Computed values

Calculations on the aqueous HF + HCl etch step that breaks the Si-N bond of the SiCN model cluster Si(CH2SiH3)(OH)2-NHSiH3 (3 extra explicit H2O, [preassociated etchant] = 1 M, associative mechanism) with ωB97M-V/C-PCM//B3LYP-D4 (remark: this method missed its lab check; the change with temperature is unreliable; ωB97M-V's Si-N barriers are far below those from measured etch rates) yield a lg(k/s⁻¹) per bond from Eyring theory at 80 °C and c(preassociated etchant) = 1 mol/L of 8.8. With HSE, we obtain for a P vacancy near the interface of HfO2 on In-terminated InP(001) (2.0 Å into the InP from interface 2, the lower cation-terminated (001) face of InP against HfO2, at a site bonded to 4 In) (remark: one site in one model; this method missed its lab check) a ΔQ between the relaxed geometries of charge states +3 and +1 of 16.7 amu^½ Å. With rev-vdW-DF2, we obtain for adsorbed CH on the Ni-terminated δ-phase Ni2Si(100) slab (lattice parameters b < a < c) with a preadsorbed Si coverage of 15.3 nm⁻² (surface cell area 1.05 nm²) (remark: this method missed its lab check on clean surfaces) a reaction energy of formation from gaseous CH4 and gaseous H2 of 0.50 eV and an adsorption energy relative to that on the clean surface (positive = destabilized) of -1.05 eV. Calculations on Si–N bond cleavage in the silicon nitride cluster model SiH(OH)2-NHSiH3 by HF with HCl in aqueous solution (3 extra explicit H2O, [preassociated etchant] = 1 M, associative mechanism) with ωB97M-V/SMD//B3LYP-D4 (remark: this method missed its lab check; ωB97M-V's Si-N barriers are far below those from measured etch rates) yield a gas-phase electronic term ΔE‡_gas of the Gibbs energy of activation at 25 °C of -66.7 kJ/mol, a continuum solvation term of the activation Gibbs energy ΔG‡ at 25 °C of 18.6 kJ/mol, a ΔZPE‡ at 25 °C of 16.5 kJ/mol, a thermal contribution to the activation enthalpy (excluding zero-point energy) at 25 °C of -0.9 kJ/mol and a −TΔS‡ at 25 °C of 54.6 kJ/mol.